Computed values

Task: estimate the r2SCAN result for hexagonal Hf3C2As (space group P63/mmc).
Answer: density of states at the Fermi energy including spin-orbit interaction 0.29 per eV per atom

Task: estimate the HSE06 result for KV5Te8 (space group C2/m).
Answer: calculated energy gap 0.00 eV

Task: estimate the r2SCAN result for MgRuGa (space group Pmmm).
Answer: formation energy -0.25 eV per atom

Q: What does r2SCAN give for tetragonal CaMg9Zn2 (space group I41/amd)?
A: The magnitude of the Zn quadrupole coupling constant is 7.76 MHz and the highest ν_NQR(Zn) is 2.08 MHz.

Task: estimate the r2SCAN + spin-orbit coupling result for orthorhombic NiRuPt2 (space group Pmmm).
Answer: magnetic anisotropy energy density 1.74 MJ/m³ and MAE 0.30 meV per magnetic atom

Q: What does r2SCAN give for orthorhombic La2CuAg3 (space group Fmmm)?
A: The imaginary dielectric function ε_2 (interband only) at 3 eV is 6.4 and the imaginary dielectric function ε_2 (interband only) at 5 eV is 4.2.

Task: estimate the r2SCAN result for SrO3 (space group Aea2).
Answer: effective mass of electrons along the crystallographic b axis 0.88 m₀, m_e* along c 1.7 m₀ and effective mass of electrons along the crystallographic a axis 1.7 m₀

Task: estimate the r2SCAN result for trigonal GdTbO2S (space group P3m1).
Answer: net magnetic moment excluding Tb 4f moments 0.00 μB per formula unit

Task: estimate the r2SCAN result for hexagonal HfPdIn (space group P-62c).
Answer: λ_dip (reflectance) 630 nm and R_min at the reflectivity dip 53 %

Task: estimate the r2SCAN result for monoclinic Ni2Rh6Pd (space group C2/m).
Answer: magnitude of the Pd quadrupole coupling constant 11.1 MHz and highest ν_NQR(Pd) 3.06 MHz

Q: What does r2SCAN+rVV10 give for rhombohedral In3Zr3TiSe8 (space group R-3m)?
A: The crystallographic density D_x is 5.67 g/cm3.

Q: What does HSE06 give for La2SnSe5 (space group Pbam)?
A: The calculated band gap with SOC is 0.00 eV.
As measured, La2SnSe5 (phase not stated) has an optical gap of 1.65 eV.